Task: estimate the r2SCAN meta-GGA result for a Zr2TiO6(102) slab (space group I41/amd).
Answer: surface energy 0.93 J/m2